Calculated properties

Q: What does PET-OMat-S (machine-learned potential) give for CoPdSi2 (P4mm)?
A: The Hill-averaged shear modulus G_H is 66.61 GPa, the Young's modulus (Voigt–Reuss–Hill average) is 176.9 GPa, the Poisson's ratio (Voigt–Reuss–Hill average) is 0.328, the polycrystalline longitudinal sound velocity is 6.033 km s⁻¹, the v_t (polycrystal) is 3.053 km s⁻¹ and the θ_D^el is 434.8 K.

Task: estimate the MACE-MPA-0 (machine-learned potential) result for SrAg4PbO4 (C2).
Answer: Hill-averaged shear modulus G_H 11.13 GPa, Young's modulus (Voigt–Reuss–Hill average) 30.21 GPa, Poisson's ratio (Voigt–Reuss–Hill average) 0.357, polycrystalline longitudinal sound velocity 2.689 km s⁻¹, v_t (polycrystal) 1.269 km s⁻¹ and θ_D^el 159.4 K

Q: What does SevenNet-l3i5 (machine-learned potential) give for InScO3 (R32)?
A: The Hill-averaged shear modulus G_H is 64.43 GPa, the Young's modulus (Voigt–Reuss–Hill average) is 170.8 GPa, the elastic stiffness c11 is 268.3 GPa, the elastic stiffness c12 is 141.3 GPa, the elastic stiffness c13 is 111.7 GPa and the elastic stiffness c33 is 218.8 GPa.

Task: estimate the MACE-MPA-0 (machine-learned potential) result for MnS (R-3m).
Answer: Hill-averaged shear modulus G_H 33.08 GPa, Young's modulus (Voigt–Reuss–Hill average) 82.39 GPa, Poisson's ratio (Voigt–Reuss–Hill average) 0.245, polycrystalline longitudinal sound velocity 4.767 km s⁻¹, v_t (polycrystal) 2.770 km s⁻¹ and θ_D^el 357.6 K
When MnS (NaCl structure, Fm-3m) is measured, the Debye temperature is 420 K (from elastic constants, from measured elastic constants).

Task: estimate the MACE-MPA-0 (machine-learned potential) result for white tin (tin).
Answer: Hill-averaged shear modulus G_H 12.09 GPa, Young's modulus (Voigt–Reuss–Hill average) 33.32 GPa, elastic stiffness c11 69.40 GPa, elastic stiffness c12 42.58 GPa, elastic stiffness c13 26.65 GPa and elastic stiffness c33 80.26 GPa
In experiments on it, the shear modulus is 18.4 GPa (cast), the Young's modulus is 55 GPa (body-centred tetragonal), the C11 is 75 GPa (single crystal, ultrasonic), the C12 is 61.56 GPa (white tin, single crystal, 288 K), the C13 is 44.2 GPa (tetragonal, single crystal, 288 K, adiabatic) and the C33 is 87.6 GPa (tetragonal, single crystal, 293 K, adiabatic).

Task: estimate the PET-MAD-S 1.6 (machine-learned potential) result for NaTl-type LiGa.
Answer: Hill-averaged shear modulus G_H 38.52 GPa, Young's modulus (Voigt–Reuss–Hill average) 91.34 GPa, elastic stiffness c11 75.13 GPa, elastic stiffness c12 35.10 GPa, elastic stiffness c44 59.59 GPa and Poisson's ratio (Voigt–Reuss–Hill average) 0.186

Q: What does PET-OMat-S (machine-learned potential) give for VIr2NiSi4 (P4/mmm)?
A: The Hill-averaged shear modulus G_H is 61.56 GPa, the Young's modulus (Voigt–Reuss–Hill average) is 168.0 GPa, the Poisson's ratio (Voigt–Reuss–Hill average) is 0.365, the polycrystalline longitudinal sound velocity is 5.402 km s⁻¹, the v_t (polycrystal) is 2.492 km s⁻¹ and the θ_D^el is 358.3 K.

Q: What does GFN1-xTB (tight binding) give for Co2PtNiSi4 (Pm) (remark: doubtful: it relaxed to a cell whose proportions differ from the given one's by over 8%)?
A: The Hill-averaged shear modulus G_H is 52.65 GPa and the Young's modulus (Voigt–Reuss–Hill average) is 140.2 GPa.